DFT results

When the WO2Cl2 + HI → WO2ClI + HCl protolysis transition state in the gas phase (singlet pathway) is calculated with ωB97X-D3(BJ), the imaginary frequency magnitude is 640 cm⁻¹ and the Hirshfeld fragment charge (first reactant) is -0.17 e.
When the transition state of the gas-phase protolysis Rh(EtCp)(CO)2 + HI → RhI(CO)2 + EtCpH (singlet path; EtCpH: 1-ethylcyclopentadiene) is calculated with ωB97X-D3(BJ), the imaginary frequency magnitude is 1178 cm⁻¹ and the Hirshfeld fragment charge (first reactant) is 0.40 e.
We ran ωB97X-D3(BJ) on the transition state of the gas-phase protolysis MoF6 + HI → MoF5I + HF (singlet path) and found that its imaginary frequency magnitude is 857 cm⁻¹ and its Hirshfeld fragment charge (first reactant) is -0.10 e.
We ran ωB97X-D3(BJ) on the transition state of the gas-phase ligand exchange TiI4 + SiH2Cl2 → TiClI3 + SiH2ClI (singlet path) and found that its imaginary frequency magnitude is 125 cm⁻¹ and its Hirshfeld fragment charge (first reactant) is 0.05 e.
When the transition state of the gas-phase silylation Rh(C2H4)2(acac) + SiH4 → Rh(C2H4)2(SiH3) + Hacac (singlet path, step 1 of 2; Hacac: acetylacetone (enol), acac: acetylacetonate) is calculated with ωB97X-D3(BJ), the imaginary frequency magnitude is 56 cm⁻¹, the length of the additional Rh-H bond between the two reactants is 1.76 angstrom, the MBO of the extra Rh–H bond between the two reactants is 0.35 and the Hirshfeld fragment charge (first reactant) is 0.08 e.
When the saddle point for the gas-phase WOCl4 + H2 → WH(OH)Cl4 addition (singlet pathway) is calculated with ωB97X-D3(BJ), the imaginary frequency magnitude is 1694 cm⁻¹, the length of the additional W-H bond between the two reactants is 1.90 angstrom, the MBO of the extra W–H bond between the two reactants is 0.24 and the Hirshfeld fragment charge (first reactant) is -0.10 e.
When the transition state of the gas-phase oxidative addition Ru(dmbd)(CO)2 + SiH2Cl2 → Ru(SiH2Cl)(dmbd)Cl(CO)2 (singlet path; dmbd: 2,3-dimethylbutadiene) is calculated with ωB97X-D3(BJ), the imaginary frequency magnitude is 189 cm⁻¹ and the Hirshfeld fragment charge (first reactant) is 0.09 e.
We ran ωB97X-D3(BJ) on the transition state of the gas-phase reaction Ru(chd)(CO)2 + Si(OOH)(OSiH3)3 → RuH(OOSi(OSiH3)3)(chd)(CO)2 (singlet path; second reactant: a molecular model of a hydroperoxide; surface modeled: silica; chd: 1,3-cyclohexadiene) and found that its imaginary frequency magnitude is 1192 cm⁻¹ and its Hirshfeld fragment charge (first reactant) is 0.29 e.